[r2SCAN-D4/SMD//B3LYP-D4 with no outer waters] aqueous conversion of [Mn(C3H4N2)2(H2O)5]²⁺ (pentagonal bipyramidal, sextet, ligand bound by 2 ring N, protonated at ring N ×2) to [Mn(C3H4N2)2(H2O)4]²⁺ (octahedral, sextet, ligand bound by 2 ring N, protonated at ring N ×2), balanced by liquid water; ligand, in any protonation state: pyrazole (remark: not checked against measurements): standard Gibbs energy difference (products − reactants) at 25 °C = -18.9 kJ mol⁻¹
[HSE06 on r2SCAN geometries] amorphous GaZnO_x (Ga/Zn = 1/5), Ga atom (bonded to 4 O; 3.60 Å from the defect) at an O vacancy with one H 2.3 Å away (charge -1; as H on metal; the missing O was bonded to 2 Ga and 1 Zn; the metals nearest to the vacant site are Ga at 1.6 Å, Ga at 1.8 Å, Zn at 2.5 Å, Zn at 2.9 Å and Zn at 3.3 Å) (remark: such values missed their lab check; a learned potential made the glass; metals trap two of the electrons, and in HSE06 such forms are almost never as stable as charge +1): ⁷¹Ga quadrupolar coupling constant C_Q = -16.0 MHz
[r2SCAN ΔSCF on r2SCAN+rVV10 geometries] hydroxylated α-Al2O3(0001) surface with 15.3 bridging OH groups per nm², N atom (in a molecule with no bond to the surface; bonded to 2 C and Si; one of 2 alike) of intact adsorbed SiH2(NEt2)2, adsorbate coverage of 0.73 per nm² (remark: its lab check passed, but had no case like this): N 1s binding energy (referenced to the vacuum level of the adsorbate-free surface, calibrated to one measured line) = 402.68 eV
[hybrid DFT (HSE06)] polar orthorhombic HfO2 [No. 29], Zr_Hf-Ti_Hf, charge +1, spin 1/2, about C1 symmetry, nucleus: O with 3 Hf at 2.05 to 2.15 Å, 2.71 Å from the atom with the most spin (remark: a lower, rearranged state exists; the electron may be partly the host's own): p-orbital spin population in the atom's PAW sphere = 0.032 electrons
[DFT (r2SCAN)] amorphous GaZnO_x (Ga/Zn = 2/1), 14 non-hydroxyl O atoms (those within 4 Å of the defect) at interstitial H (charge +1; as a hydroxyl; nearest metals Ga at 2.3 Å, Zn at 2.6 Å, Zn at 2.6 Å, Ga at 3.0 Å and Zn at 3.3 Å) (remark: not checked against measurements; a learned potential made the glass; without the cell's charged background, about 0.2 eV higher per unit of positive charge): average initial-state O 1s core-level binding energy shift relative to the same atoms in the defect-free structure = 0.04 eV
[rev-vdW-DF2] ScCp2Cl adsorbed on Al/Sc-terminated Al3Sc(111) precovered with 10.3 Sc per nm², 2.03 nm² cell (remark: the program warned about an electronic state; an adsorbed state may be short-lived; it may split as it lands): net Bader charge of the adsorbate = -2.43 e, work-function difference between the surface with and without the adsorbate = -0.30 eV, top harmonic vibrational frequency of the adsorbed species = 3141 cm⁻¹
[transition-state theory on HSE06-D3(BJ)//r2SCAN+rVV10 with a ωB97M-V cluster correction] (0001) face of 4H-SiC with one hydrogen atom bonded to every surface silicon atom, etch step (*C)3Si• + COF2(g) → (*C)3SiF + COF(g) (the dangling bond taking F from COF2), 0.98 nm² surface cell (remark: r2SCAN+rVV10 missed its lab check on barriers; on the hexagonally stacked one of this polytype's two terraces; semilocal DFT tends to lower or remove radicals' barriers): log10 of the elementary-step rate per free surface site in s⁻¹ from the gas at p = 1 Torr and T = 25 °C = -14.6, log10 of the elementary-step rate per free surface site in s⁻¹ from the gas at p = 1 Torr and T = 250 °C = -7.0, log10 of the elementary-step rate per free surface site in s⁻¹ from the gas at p = 1 Torr and T = 600 °C = -2.7, log10 of the rate constant in s⁻¹ for passage from the adsorbed state through the TS at 25 °C = -6.2
[RPBE on r2SCAN+rVV10 geometries] single Ta adatom on free-standing monolayer h-BN with one B monovacancy under 2% biaxial tensile strain (remark: the same calculation in r2SCAN+rVV10 missed its lab check): −ΔE_ads at the most stable site, relative to the free atom = 10.87 eV, transition-state energy for penetration relative to the free atom = -10.06 eV, energy at the most stable site relative to an adatom on the pristine sheet = -10.72 eV, ETS for penetration vs. adatom on the pristine sheet = -9.91 eV
[PBEsol at r2SCAN's lattice] rocksalt MgO, V_O-B_Mg, charge 0, Cs symmetry, local vibrational mode: the highest of 2 (remark: its lab check passed, but had no case like this): ν_harm = 766 cm⁻¹
[DFT (r2SCAN)] polar orthorhombic (Pca21) HfO2 with Ba on 3.12% of the cation sites and W on 3.12% of the cation sites, stress-free, one quasi-random Hf30BaWO64 cell, uniform polarization reversal through the tetragonal structure (remark: the same calculation in r2SCAN+rVV10 missed its lab check; the tetragonal structure is distorted; real films switch at far lower fields): forward intrinsic coercive field (maximum-slope estimate from the switching path) = 10.6 MV/cm, intrinsic coercive field from the maximum slope of the switching path, backward = 10.8 MV/cm
[transition-state theory with Eckart tunneling on ωB97M-V//ωB97X-D3(BJ)] metathesis reaction ZnH(C2H5) + SiH4 → ZnH2 + SiH3CH2CH3 in the gas phase (remark: not checked against measurements): log10(k∞/cm³ molecule⁻¹ s⁻¹) at 100 °C = -32.0, log10(k∞/cm³ molecule⁻¹ s⁻¹) at 200 °C = -28.0, log10(k∞/cm³ molecule⁻¹ s⁻¹) at 300 °C = -25.4, log10(k∞/cm³ molecule⁻¹ s⁻¹) at 400 °C = -23.5
[HSE06 ΔSCF on r2SCAN geometries] amorphous In-Ga-Zn oxide (In:Ga:Zn = 2:1:1), nearest metal to an H on metal at interstitial H (charge -1) (remark: not checked against measurements; a learned potential made the glass; without the cell's charged background, about 0.2 eV higher per unit of positive charge; some sites aren't minima in HSE06; some sites include a lasting rearrangement of the glass; most sites probably have a lower form): mean shift in In 3d core-electron binding energy (ΔCEBE) across 14 sites where the atom is indium, measured from that element's average in the defect-free film = -0.21 eV, In 3d XPS binding-energy shift from the element's average in the defect-free film (lowest of 14 sites occupied by In) = -0.57 eV, highest indium 3d binding-energy shift among the 14 sites occupied by indium, with that element's mean in the defect-free film taken as zero = 0.28 eV, mean In 3d binding-energy shift of the 3 sites coordinated by 4 O and 1 H, referenced to the mean for In in the defect-free film = -0.33 eV, mean In 3d binding-energy shift of the 10 sites coordinated by 5 O and 1 H, referenced to the mean for In in the defect-free film = -0.21 eV
[DFT (PBEsol)] hexagonal MoP [No. 187], WC structure, sheared on the (0001) plane in the [2-1-10] direction, all other stresses zero: true shear stress τ at γ = 21% = 27.5 GPa
[DFT (r2SCAN)] cubic CuBe [No. 221], under (112)[-1-11] shear, all other stress components relaxed (remark: the structure may change to another form before the highest stress): minimum eigenvalue of the acoustic tensor at 28% shear strain = 11.4 GPa
[ωB97M-V without VV10//ωB97X-D3(BJ)] gaseous CrCp(CO)(NO), name: carbonyl(cyclopentadienyl)(nitrosyl)chromium (remark: spin-contaminated): permanent electric dipole moment = 3.11 D
[RPBE//r2SCAN+rVV10] monolayer H-terminated Ge(110) (one H per top Ge atom) after adsorbing 2.9 HCl molecules per nm², reaction HCl(g) → HCl(surface, split or whole), 1.36 nm² surface cell (remark: r2SCAN+rVV10 missed its lab check on metals; a rebuilt layer, which a real surface needn't reach): average ΔE of reaction over the coverage range from zero to the present coverage = 0.11 eV, mean reaction energy between 2.2 nm⁻² and this coverage = 0.53 eV